Relaxed structures from a DFT study of the aqueous cleavage of the Si-Si bond of SiH2(SiH3)-SiH3 (a cluster model of silicon) by F⁻; 4 further explicit waters

They can include metastable forms and fragments. Learned potentials proposed many of the starting structures.

The reactants' complex (1 F, 16 H, 4 O and 3 Si atoms, charge -1, singlet), relaxed in B3LYP-D4 in a continuum of water:
24
pbc="F F F"
Si -1.018 -1.825 -1.081
Si -1.186 0.298 -2.064
Si -1.995 1.896 -0.549
F 0.665 0.439 0.168
O 1.962 2.616 -0.426
O -0.194 -0.007 2.561
O 1.604 -2.172 2.661
O 2.669 -1.208 0.228
H -1.93 -2.787 -1.765
H 0.356 -2.38 -1.189
H -1.413 -1.798 0.35
H 0.11 0.723 -2.654
H -2.145 0.211 -3.209
H -3.251 2.516 -1.061
H -1.025 2.999 -0.326
H -2.319 1.276 0.761
H 1.296 3.312 -0.526
H 1.437 1.8 -0.199
H -1.124 -0.267 2.484
H 0.091 0.197 1.623
H 2.056 -1.943 1.818
H 0.917 -1.472 2.734
H 2.537 -1.847 -0.488
H 1.899 -0.576 0.15

The products' complex (1 F, 16 H, 4 O and 3 Si atoms, charge -1, singlet), relaxed in B3LYP-D4 in a continuum of water:
24
pbc="F F F"
Si -0.814 2.03 1.65
Si 0.891 0.41 1.478
Si 0.819 1.864 -2.347
F 2.175 1.645 1.482
O -0.341 -2.698 -2.009
O 0.713 -3.248 0.548
O -2.086 -0.926 -0.692
O -0.392 -0.944 1.399
H -1.675 2.035 0.431
H -1.734 1.718 2.788
H -0.354 3.435 1.85
H 1.472 -0.184 2.718
H 1.34 -0.049 0.135
H 0.642 2.662 -3.588
H 0.852 2.78 -1.182
H 2.094 1.112 -2.431
H 0.124 -2.969 -1.187
H -0.998 -2.046 -1.676
H 0.324 -2.405 0.915
H 1.672 -3.143 0.644
H -0.314 0.92 -2.208
H -2.057 -0.028 -1.056
H -0.867 -1.08 2.233
H -1.487 -0.892 0.106

An intermediate (1 F, 16 H, 4 O and 3 Si atoms, charge -1, singlet), relaxed in B3LYP-D4 in a continuum of water:
24
pbc="F F F"
Si -2.386 -1.817 -0.731
Si -1.082 -0.58 -2.236
Si -0.141 1.443 -1.517
F 0.485 -1.554 -1.786
O 1.277 -1.509 0.758
O -0.612 -0.007 2.166
O 3.126 0.451 1.116
O 1.24 2.019 2.357
H -1.711 -2.875 0.077
H -3.515 -2.488 -1.443
H -3.021 -0.881 0.246
H -2.383 0.219 -2.624
H -0.869 -1.064 -3.633
H -0.153 2.438 -2.633
H -0.994 2.031 -0.441
H 1.255 1.421 -0.995
H 0.996 -1.545 -0.188
H 0.543 -1.047 1.224
H -1.36 0.304 1.634
H -0.022 0.78 2.268
H 3.31 0.848 0.251
H 2.501 -0.298 0.923
H 1.987 1.517 1.941
H 1.528 2.197 3.265

An intermediate (1 F, 16 H, 4 O and 3 Si atoms, charge -1, singlet), relaxed in B3LYP-D4 in a continuum of water:
24
pbc="F F F"
Si -0.258 0.937 1.767
Si 1.295 2.048 0.401
Si -2.532 1.278 -1.487
F 0.989 3.649 0.87
O 1.957 -2.172 1.344
O -0.219 -1.03 -1.861
O -0.317 -3 0.061
O 1.826 -0.024 -0.357
H -1.048 -0.082 1.035
H 0.473 0.235 2.861
H -1.199 1.893 2.412
H 2.714 1.979 0.817
H 1.043 2.2 -1.045
H -1.995 2.378 -0.571
H -3.251 2.199 -2.476
H -3.759 0.93 -0.644
H 1.129 -2.551 0.955
H 1.723 -1.936 2.254
H -0.09 -1.247 -2.798
H -0.97 -0.342 -1.842
H -0.336 -2.351 -0.684
H -0.262 -3.871 -0.36
H 1.123 -0.377 -0.96
H 1.965 -0.743 0.31
